First-principles data

Crystal  Theory  Remark  Result
Pm-3m NbRh3(100) on Cmc21 Ca3Ti2O7(100)  r2SCAN+rVV10  this method failed a lab check: work of separation  work of separation per unit area 2.43 J m⁻²
SrS2 (001)/Ge (100) junction, fit 2  r2SCAN+rVV10  -  work of separation per unit area 1.74 J m⁻²; shortest interatomic distance across the interface 2.17 Å; interface dipole 1.05 eV
IrSi/In2AsP (001)  r2SCAN with HSE06 band edges  this method failed a lab check: a barrier's change between two contacts on one III–V crystal; this method failed a lab check: a barrier's change between two nitrides or other such compounds on Si or Ge  n-type SBH 0.0485 eV; p-type SBH 0.702 eV
tetragonal GeO2 (100)/PrOI (001) junction  r2SCAN+rVV10  -  work of separation per unit area 0.209 J m⁻²; shortest interatomic distance across the interface 3.42 Å; interface dipole 0.145 eV
Na3OCl (100)/SnO2 (100) junction  r2SCAN+rVV10  -  work of separation per unit area 1.24 J m⁻²; shortest interatomic distance across the interface 2.03 Å; interface dipole -3.14 eV
Au (111)/Zn (0001) junction  r2SCAN+rVV10  -  work of separation per unit area 2.01 J m⁻²; shortest interatomic distance across the interface 2.58 Å; interfacial contact potential 0.931 eV
BaSnO3/KNbO3, (001) orientation, at the in-plane lattice constant of Ba0.5Pb0.5SnO3  a dielectric-dependent hybrid with spin–orbit coupling  this method failed a lab check: barrier for electrons  conduction band offset ΔE_c (positive if lower in BaSnO3) 0.145 eV
Rh (111)/LaZn (111) junction  r2SCAN+rVV10  -  work of separation per unit area 3.86 J m⁻²; shortest interatomic distance across the interface 2.51 Å; interfacial contact potential 1.83 eV
ZrS (001)/GaS (0001) junction  r2SCAN+rVV10  this method failed a lab check: work of separation  work of separation per unit area 0.326 J m⁻²
NaO (0001)/cubic HfO2 (111) interface  r2SCAN+rVV10 with HSE06 band edges  -  valence band offset ΔE_v (positive if lower in HfO2) 0.654 eV; conduction band offset ΔE_c (positive if lower in HfO2) -0.801 eV
LuNbO4 (010)/monoclinic BiVO4 (010) interface  r2SCAN+rVV10 with HSE06 band edges  -  valence band offset ΔE_v (positive if lower in BiVO4) -0.901 eV; conduction band offset ΔE_c (positive if lower in BiVO4) 1.16 eV
Mg (10-10) on TiO2 (101) [I41/amd]  r2SCAN+rVV10 with HSE06 band edges  this method failed a lab check: a barrier's change between two metals on one substrate  n-type SBH 0.0251 eV; p-type SBH 3.57 eV